Calculated properties

DFT-HSE06 run on AlN (wurtzite), Er content 16.7% of cation sites, stress-free, Al40Er8N48 SQS supercell, one configuration (remark: the same calculation in r2SCAN+rVV10 missed its lab check) finished: electromechanical coupling factor kt² = 10.4 %
DFT (LDA) run on GaN (wurtzite), Sc content 16.7% of cation sites, (0001)-oriented film at -2% biaxial strain, single Ga40Sc8N48 special quasirandom structure (remark: not checked against measurements) finished: electromechanical coupling factor kt² = 1.7 %
DFT-PBEsol run on Zn/Ti co-substituted wurtzite AlN with cation-site fractions of 16.7% Zn and 16.7% Ti, (0001)-oriented film at +2% biaxial strain, single Al32Zn8Ti8N48 special quasirandom structure (remark: the same calculation in r2SCAN+rVV10 missed its lab check) finished: electromechanical coupling factor kt² = 16.9 %
DFT (LDA) run on ZnO (wurtzite), Ca content 16.7% of cation sites, stress-free, Zn40Ca8O48 SQS supercell, one configuration (remark: not checked against measurements) finished: electromechanical coupling factor kt² = 14.3 %
r²SCAN+rVV10 run on wurtzite ZnO with Mg on 50% of the cation sites, (0001) film at -1% biaxial strain, one quasi-random Zn24Mg24O48 cell (remark: not checked against measurements) finished: electromechanical coupling factor kt² = 11.9 %
DFT (LDA) run on zirconium-doped wurtzite Al0.75Sc0.25N (6.25% of the cation sites) with 2.08% compensating cation vacancies, (0001)-oriented film at -3% biaxial strain, single Al32Sc12Zr3N48 special quasirandom structure (remark: the same calculation in r2SCAN+rVV10 missed its lab check) finished: electromechanical coupling factor kt² = 13.1 %
r²SCAN+rVV10 run on zirconium-doped wurtzite AlN (18.8% of the cation sites) with 6.25% compensating cation vacancies, stress-free, Al36Zr9N48 SQS supercell, one configuration (remark: this method missed its lab check) finished: electromechanical coupling factor kt² = 9.2 %
DFT-r2SCAN run on GaN (wurtzite), La content 33.3% of cation sites, (0001)-oriented film at +2% biaxial strain, single Ga32La16N48 special quasirandom structure (remark: not checked against measurements; functionals disagree widely) finished: electromechanical coupling factor kt² = 2.8 %
DFT (LDA) run on wurtzite GaN with Y on 16.7% of the cation sites, (0001) film at +3% biaxial strain, one quasi-random Ga40Y8N48 cell (remark: not checked against measurements) finished: electromechanical coupling factor kt² = 11.3 %
DFT-PBEsol run on GaN (wurtzite), In content 8.33% of cation sites, (0001)-oriented film at -3% biaxial strain, single Ga44In4N48 special quasirandom structure (remark: not checked against measurements) finished: electromechanical coupling factor kt² = 0.6 %
r²SCAN+rVV10 run on Al0.83Sc0.17N (wurtzite), Y content 2.08% of cation sites, stress-free, Al39Sc8YN48 SQS supercell, one configuration (remark: this method missed its lab check) finished: electromechanical coupling factor kt² = 12.2 %
DFT-PBEsol run on Mg/Ti co-substituted wurtzite AlN with cation-site fractions of 8.33% Mg and 8.33% Ti, (0001)-oriented film at -2% biaxial strain, single Al40Mg4Ti4N48 special quasirandom structure (remark: the same calculation in r2SCAN+rVV10 missed its lab check) finished: electromechanical coupling factor kt² = 6.0 %
DFT-r2SCAN run on lanthanum-doped wurtzite ZnO (8.33% of the cation sites) with 4.17% compensating cation vacancies, stress-free, Zn42La4O48 SQS supercell, one configuration (remark: not checked against measurements) finished: electromechanical coupling factor kt² = 7.3 %
DFT-PBEsol run on Al0.67Sc0.33N (wurtzite), B content 8.33% of cation sites, (0001)-oriented film at -1% biaxial strain, single Al28Sc16B4N48 special quasirandom structure (remark: the same calculation in r2SCAN+rVV10 missed its lab check) finished: electromechanical coupling factor kt² = 11.5 %
DFT-PBEsol run on wurtzite GaN, (0001) film at -3% biaxial strain (remark: not checked against measurements) finished: electromechanical coupling factor kt² = 0.5 %
DFT-r2SCAN run on wurtzite-type ZnO, (0001) film, biaxial in-plane strain of +2% (remark: not checked against measurements) finished: electromechanical coupling factor kt² = 13.2 %
DFT-HSE06 run on wurtzite GaN with Be on 2.08% of the cation sites and O on 2.08% of the anion sites, stress-free, Ga47BeN47O SQS supercell, one configuration (remark: not checked against measurements) finished: electromechanical coupling factor kt² = 1.7 %
DFT-PBEsol run on GaN (wurtzite), B content 8.33% of cation sites, (0001)-oriented film at -2% biaxial strain, single Ga44B4N48 special quasirandom structure (remark: not checked against measurements) finished: electromechanical coupling factor kt² = 0.2 %
DFT-r2SCAN run on Al0.83Sc0.17N (wurtzite), In content 12.5% of cation sites, stress-free, Al34Sc8In6N48 SQS supercell, one configuration (remark: the same calculation in r2SCAN+rVV10 missed its lab check) finished: electromechanical coupling factor kt² = 9.6 %
DFT-r2SCAN run on GaN (wurtzite), In content 33.3% of cation sites, (0001)-oriented film at -2% biaxial strain, single Ga32In16N48 special quasirandom structure (remark: not checked against measurements) finished: electromechanical coupling factor kt² = 1.2 %
DFT-r2SCAN run on Mg/Si co-substituted wurtzite GaN with cation-site fractions of 12.5% Mg and 12.5% Si, stress-free, Ga36Mg6Si6N48 SQS supercell, one configuration (remark: not checked against measurements) finished: electromechanical coupling factor kt² = 1.9 %
DFT-HSE06 run on Ga0.75Sc0.25N (wurtzite), B content 4.17% of cation sites, stress-free, Ga34Sc12B2N48 SQS supercell, one configuration (remark: not checked against measurements) finished: electromechanical coupling factor kt² = 6.2 %
r²SCAN+rVV10 run on ZnO (wurtzite), Mg content 66.7% of cation sites, (0001)-oriented film at +1% biaxial strain, single Mg32Zn16O48 special quasirandom structure (remark: not checked against measurements) finished: electromechanical coupling factor kt² = 28.7 %
DFT-r2SCAN run on AlN (wurtzite), In content 25% of all cation sites, adjacent basal planes filled in turn by In, fully relaxed Al36In12N48 supercell (remark: the same calculation in r2SCAN+rVV10 missed its lab check) finished: electromechanical coupling factor kt² = 3.8 %
DFT-r2SCAN run on Zn/Hf co-substituted wurtzite Al0.75Sc0.25N with cation-site fractions of 8.33% Zn and 8.33% Hf, stress-free, Al28Sc12Hf4Zn4N48 SQS supercell, one configuration (remark: the same calculation in r2SCAN+rVV10 missed its lab check) finished: electromechanical coupling factor kt² = 19.0 %
DFT-r2SCAN run on wurtzite ZnO with Se on 4.17% of the anion sites, stress-free, Zn48O46Se2 cell (remark: not checked against measurements) finished: electromechanical coupling factor kt² = 7.2 %
DFT-PBEsol run on Zn/Ge co-substituted wurtzite AlN with cation-site fractions of 12.5% Zn and 12.5% Ge, stress-free, Al36Zn6Ge6N48 SQS supercell, one configuration (remark: the same calculation in r2SCAN+rVV10 missed its lab check) finished: electromechanical coupling factor kt² = 4.8 %
DFT-PBEsol run on wurtzite AlN with Hf on 4.17% of the cation sites and C on 4.17% of the anion sites, stress-free, Al46Hf2C2N46 SQS supercell, one configuration (remark: the same calculation in r2SCAN+rVV10 missed its lab check) finished: electromechanical coupling factor kt² = 11.0 %
DFT-PBEsol run on layer-ordered wurtzite AlN with B on 8.33% of cation sites, all in every second (0001) cation layer, fully relaxed Al44B4N48 supercell (remark: the same calculation in r2SCAN+rVV10 missed its lab check) finished: electromechanical coupling factor kt² = 6.9 %
DFT (LDA) run on Al0.75Sc0.25N (wurtzite), Gd content 2.08% of cation sites, stress-free, Al35Sc12GdN48 SQS supercell, one configuration (remark: the same calculation in r2SCAN+rVV10 missed its lab check) finished: electromechanical coupling factor kt² = 18.7 %
r²SCAN+rVV10 run on Li/Si co-substituted wurtzite GaN with cation-site fractions of 12.5% Li and 25% Si, stress-free, Ga30Si12Li6N48 SQS supercell, one configuration (remark: not checked against measurements) finished: electromechanical coupling factor kt² = 1.7 %
DFT-r2SCAN run on wurtzite AlN with Ca on 16.7% of the cation sites and Ti on 16.7% of the cation sites, (0001) film at -2% biaxial strain, one quasi-random Al32Ca8Ti8N48 cell (remark: the same calculation in r2SCAN+rVV10 missed its lab check) finished: electromechanical coupling factor kt² = 3.4 %